r²SCAN + Landauer transport gives F solute at the (10-12)[1-210] STGB in hcp Ru (on Ru sites, solute coverage 5.84 atoms/nm²) (remark: this method missed its lab check on pure metals' clean boundaries; the solute changed the boundary's structure; may not be converged) a ΔRA relative to the clean boundary of 0.165 fΩ m², a RA of 0.709 fΩ m², a mean reflection coefficient for electrons of 55.3 % and a ballistic Landauer conductance per unit area of 0.7796 ×10¹⁵ S/m². CCSD(T)//ωB97X-D3(BJ) predicts that electron-impact dissociative attachment of CF₃ gas forming CF₂ and F⁻ (remark: not checked against measurements) has an Eth (thermochemical, 0 K) of 0.20 eV. r²SCAN+rVV10 predicts that Pd_2 on the (101) face of α-cristobalite SiO₂, single silanol number 4.9 OH/nm² (before reaction with the surface) (remark: this method missed its lab check) has an energy of the heaped or upright form less the flat-lying form of 0.82 eV. harmonic transition-state theory on r²SCAN+rVV10//rev-vdW-DF2 gives the Langmuir–Hinshelwood reaction Pt(CH₂CHCH₂)₂* + H* → Pt(CH₂CHCH₂)* + CH₃CHCH₂* on the Si termination of PtSi(011) (axis convention b < a < c) (remark: the same calculation in rev-vdW-DF2 missed its lab check on barriers; the saddle is only one stage's, and another may be higher; DFT didn't follow the whole path) a log10 of the forward reaction rate per site in s⁻¹ at unit coverages and 200 °C of -8.1, a log10 of the forward reaction rate per site in s⁻¹ at unit coverages and 300 °C of -4.5, a log10 of the forward reaction rate per site in s⁻¹ at unit coverages and 400 °C of -1.9 and a log10 kb (s⁻¹ per site, unit coverages) at 300 °C of -4.6. harmonic transition-state theory on optB88-vdW//rev-vdW-DF2 predicts that CH₃CH₂CH₃* dissociation to CH₃CHCH₃* and H* on C54-phase TiSi₂(131) with mixed Si/Ti termination (indexed with a < b < c) (remark: the same calculation in rev-vdW-DF2 missed its lab check on barriers) has a log10 kf(200 °C) in s⁻¹ of 4.0, a log10 kf(300 °C) in s⁻¹ of 5.4, a log10 kf(400 °C) in s⁻¹ of 6.4, a log10 kb (s⁻¹ per site, unit coverages) at 300 °C of 8.4 and a log10 of the reaction probability per gas-surface collision at 300 °C of -4.3. DFT-HSE06 predicts that Fe replacing La (FeLa) in hexagonal La₂O₃ (lowest-energy configuration for each charge state) (remark: not checked against measurements) has a trap level Et − Ev (2+/+) of 0.65 eV, a pressure coefficient of ε(+2/+1) − EV of -5 meV/GPa and a d[EC − ε(+2/+1)]/dP of 10 meV/GPa. r²SCAN+rVV10 predicts that monoclinic (P21/c) Hf0.5Zr0.5O2 with N on 6.25% of the anion sites and compensating vacancies on 3.12% of the O sites (stress-free, one quasi-random Hf16Zr16O58N4 cell) has a mean net Bader charge of Hf of 2.70 e, a mean net Bader charge of Zr of 2.64 e, a mean net Bader charge of O of -1.35 e and a mean net Bader charge of N of -1.74 e. DFT-HSE06 gives oxygen interstitial (O_i) in a-In-Ga-Zn-O with In:Ga:Zn = 1:3:6 (site forming a peroxide in charge state 0, one O bonded to Ga (1.88 Å) and Zn (2.04 Å), the other to Ga (1.99 Å) and Zn (2.00 Å)) (remark: a learned potential made the glass; not checked against measurements, and a related check on crystals missed; one site in one model) a trap level Et − Ev (0/2-) of 1.53 eV. r²SCAN with HSE06 band edges predicts that Cu replacing Y (CuY) in C-type Y₂O₃ (at the 8a Wyckoff position, CN = 6 (O), d_avg = 2.28 Å, growth conditions most favourable for incorporation, Δμ(Cu) = -0.48 eV, Δμ(Y) = -8.04 eV, zero = pure element) (remark: an unsure finite-size correction; not checked against measurements) has a defect formation energy of the -4 charge state for EF at the valence band edge of 19.77 eV. HSE06 ΔSCF on r²SCAN+rVV10 geometries gives a surface O atom (bonded to H and In, and to Al of the adsorbate; 0.2 Å above the adsorbate-free surface's top heavy atom) beside intact adsorbed AlMe2Cl on amorphous InGaZnO4 with 6.9 OH per nm² (coverage 0.86 per nm²) (remark: its lab check passed, but had no case like this; one small patch, and a learned potential made the glass; the surface is metastable, as it has a lower form; a bond of the surface opens) an O 1s binding energy (referenced to the vacuum level of the adsorbate-free surface, calibrated to one measured line) of 537.37 eV and an O 1s chemical shift referenced to the substrate's own O 1s line of 2.84 eV. PBE0-D3(BJ) predicts that the gas-phase reaction HfBr4 + H2O → HfBr3(OH) + HBr (remark: not checked against measurements; the barrier from the reactants' complex may be much higher) has an enthalpy of activation, ΔH‡, at T = 298 K for a single step, with separated reactants as the zero of enthalpy of 16.7 kJ mol⁻¹ and an entropy of activation at 298 K and 1 bar (elementary step, from separated reactants) of -130 J/(mol K). r²SCAN+rVV10 gives polar o-phase HfO₂ (Pca2_1) doped with Y on 6.25% of cation sites, with 1.56% of the O sites vacant for charge compensation and a further 1.56% vacant uncompensated (stress-free, single Hf₃₀Y₂O₆₂ special quasirandom structure, collective polarization reversal through the Pbcm intermediate with oxygen crossing the cation planes) (remark: not checked against measurements) a polarisation switching barrier of 163.4 meV per formula unit, an energy of the polarization-reversed state with respect to the starting state, for a fixed dopant arrangement of 12.3 meV per formula unit and a Ps along c (ΔP/2) of 67.3 μC cm⁻². PBEsol ΔSCF on r²SCAN+rVV10 geometries predicts that a surface F atom (bonded to 2 Al; 0.1 Å above the adsorbate-free surface's top heavy atom) beside intact adsorbed WF6 on amorphous Al2O3 with 7.2 F per nm² (coverage 0.90 per nm²) (remark: its lab check passed, but had no case like this; one small patch, and a learned potential made the glass; the surface is metastable, as it has a lower form; a bond of the surface opens) has a F 1s binding energy (referenced to the vacuum level of the adsorbate-free surface, calibrated to one measured line) of 692.95 eV. RPBE//rev-vdW-DF2 predicts that CCN(ads) → C2(ads) + N(ads) on Si-terminated tetragonal WSi₂(112) (remark: not checked against measurements) has a ΔrE for separately adsorbed species of 0.60 eV. DFT-r2SCAN predicts that an O atom (bonded to 3 In and 1 Zn; 3.47 Å from the defect) at an O vacancy (charge +2; the missing O was bonded to 3 In and 1 Zn; nearest metals Zn at 2.1 Å, In at 2.2 Å, In at 2.5 Å, In at 2.7 Å and Zn at 3.4 Å) in amorphous In-Zn oxide (In:Zn = 1:1) (remark: not checked against measurements; a learned potential made the glass; without the cell's charged background, about 0.2 eV higher per unit of positive charge; with the core hole its sign may differ) has an initial-state O 1s core-level binding energy shift relative to the O average in the defect-free film of 0.00 eV and an O 1s binding energy shift in the initial-state approximation, relative to the same atom without the defect of -0.24 eV. ωB97M-V/SMD//B3LYP-D4 predicts that transition state 2 of the Si(NH₂)₂F-NHSiH₃ + OH⁻ reaction in water (Si-N cleavage, silicon nitride cluster model) (2 further explicit waters, etchant at 1 mol/L, associative path; at this point: H transfer) has a Si(central)–N(leaving) Wiberg index of 0.46, a net atomic charge of the silicon centre from intrinsic atomic orbitals of 1.78 e and a q_IAO(leaving N) of -1.03 e.